With DFT-r2SCAN, we obtain for NaLaTiO4 [P4/nmm] an enthalpy of formation of -3.24 eV/atom.

With DFT-r2SCAN, we obtain for NiHoC2 [Amm2] an enthalpy of formation of -0.45 eV/atom.

Calculations on BiAgEu [P63/mmc] with r2SCAN+rVV10 yield a mass per unit volume of 9.35 g/cm3, a signed distance to the hull of all other phases (positive above) of 16 meV atom⁻¹, a crystal binding energy relative to isolated atoms of 3.39 eV/atom and a total DOS at the Fermi energy of 0.16 per eV per atom.

Calculations on the (210) surface of Co2TiSi [Fm-3m] with learned potential, on a structure that it relaxed and DFT didn't yield a ΔE_H* (MLFF energy and relaxation, not DFT-relaxed) of -0.91 eV, a ΔE_N* (MLFF energy and relaxation, not DFT-relaxed) of -1.61 eV and a ΔE_H* − ΔE_N* (ML potential, geometry relaxed by the same potential and not by DFT) of 0.69 eV.

Calculations on ScIrB4 [Immm] with DFT-r2SCAN yield an enthalpy of formation of -0.35 eV/atom.

Calculations on a (001) slab of PdRuLa2Ge2 [Pmmn] with r2SCAN+rVV10 yield an electron work function of 2.60 eV.

Calculations on the HSi–Si(NH2) dimer structure (ε = +1%) with DFT-PBE yield a strain and crowding energy E_strain+crowding of 0.06 eV per dimer and an ionization potential of 4.03 eV.

Calculations on YBiCl6 [Amm2] with r2SCAN+rVV10 yield a mass per unit volume of 4.36 g/cm3, a signed distance to the hull of all other phases (positive above) of -3 meV atom⁻¹ and a crystal binding energy relative to isolated atoms of 3.81 eV/atom.

With DFT-PBE, we obtain for a (100) slab of Pt2Si (diplatinum silicide) [Fm-3m] an electron work function of 4.98 eV. Measurements on Pt2Si (I4/mmm) find a work function of 5.6 eV (approximate mid-value of reported values).

With DFT-r2SCAN, we obtain for Si: silicon with 1 C, 1 F and 1 H added, and 3 Si removed, in charge state −1, structure c1e976 an energy referenced to the starting point of -0.57 eV.

With DFT-HSE06, we obtain for KNO2 (potassium nitrite) [Imm2] a calculated smallest direct band-gap energy Eg,dir of 4.62 eV.

With DFT-r2SCAN, we obtain for ScCoRa3O6 [Pc] an enthalpy of formation of -2.65 eV/atom.

With r2SCAN, with faces that a learned potential relaxed and DFT didn't, we obtain for alpha-calcium pentafluoroaluminate a formation energy of a 5 nm nanoparticle from MLIP-relaxed slabs (no DFT relaxation) of -3.952 eV/atom.

With RPBE against the same mixture, we obtain for CrOBr (chromium oxybromide) [Pmmn] (compare: mixture) a ΔE_RPBE vs. competing-phase mixture of 48 meV atom⁻¹.

Calculations on AgTl2I3 [R-3] with r2SCAN+rVV10 yield a mass per unit volume of 7.23 g/cm3, a signed distance to the hull of all other phases (positive above) of -8 meV atom⁻¹ and a crystal binding energy relative to isolated atoms of 2.63 eV/atom.

With r2SCAN+rVV10, we obtain for SrTlOBr [P21/m] a calculated smallest direct band-gap energy Eg,dir of 2.46 eV.

Calculations on 10^19.5 cm⁻³ Si in AlGaN with 33% Al, grown at 1200 °C and Δμ(N) = −1 eV with VASP (PBEsol, Makov-Payne) (remark: the most electrons that any dose of the donor gives) yield a log10 of the maximum achievable doping in cm⁻³ of 20.43.

With DFT-PBE, we obtain for Pd2B2O [I4/mmm] a magnetic moment of 0.00 μB/atom.

Calculations on SrO2 (strontium peroxide) [I4/mmm] (compare: structure) with RPBE against the same structure yield a relative energy ΔE_RPBE with respect to the trial's reported lower-energy structure of 45 meV atom⁻¹.

Calculations on NbN on 1.4 nm HfO2 and 0.8 nm SiO2, oxygen plane with 1 C and 2 N, contact plane with 4 Hf, second plane with 4 C with our DFT code (r2SCAN) yield a threshold gate voltage of -0.274 V and an EWF of 3.93 eV.

Calculations on Zn3H4Te3 [R-3c] with DFT-r2SCAN yield a volume per atom of 21.7 Å³/atom.

With DFT-r2SCAN, we obtain for a (0001) slab of Hf2CSe MAX phase a γ_surf of 1.38 J m⁻².

With VASP (PBE) and PyCCE, we obtain for NV⁻ in 3C-SiC at (+2, +2, +2)% strain, 3% ¹³C and 4.7% ²⁹Si an isotropic part of the ¹³C hyperfine tensor at C1 of 34.2 MHz, a nuclear-spin memory qubits per defect center of 0.786 and an inhomogeneous dephasing time T2* of 1.62 µs.

With DFT-r2SCAN, we obtain for AuPdDySi2 [I-4m2] (remark: 4f moments left out) a magnetic moment of 0.00 μB/atom.